{"compound": "Mg3Ge6Sb8", "space_group": "P4332", "system": "Mg 2p3/2 core level", "method": "HSE", "BE relative to the VBM [eV]": 49.54}
{"compound": "Cu2O", "space_group": "Cmcm", "system": "O 1s core level", "method": "HSE", "BE relative to the VBM [eV]": 529.39}
{"compound": "BaCuP2O7", "space_group": "No. 2", "system": "Ba 3d5/2 core level", "method": "HSE", "BE relative to the VBM [eV]": 773.24}
{"compound": "CdSiP2", "space_group": "I-42d", "system": "Cd 3d core level, reference: cadmium, in space group 194", "method": "r²SCAN", "BE relative to the VBM [eV]": 404.35, "BE shift [eV]": -0.85, "initial-state contribution to the core-level shift [eV]": -1.44, "relaxation contribution to the binding energy shift [eV]": 0.60}
{"compound": "rutile tin(IV) oxide", "system": "Sn 3d5/2 core level", "method": "HSE", "BE relative to the VBM [eV]": 481.07}
{"compound": "ordered CdTe0.5Se0.5", "space_group": "No. 115", "system": "Se 3d5/2 core level", "method": "HSE", "BE relative to the VBM [eV]": 52.52}
{"compound": "β-SnSe", "space_group": "Cmcm", "system": "Se 3d5/2 core level", "method": "HSE", "BE relative to the VBM [eV]": 52.88}
{"compound": "tetragonal inverse spinel magnesium orthostannate", "system": "Mg 2p core level, reference: magnesium, in space group 194", "method": "r²SCAN", "BE relative to the VBM [eV]": 47.48, "BE shift [eV]": -2.02, "initial-state contribution to the core-level shift [eV]": -4.36, "relaxation contribution to the binding energy shift [eV]": 2.35}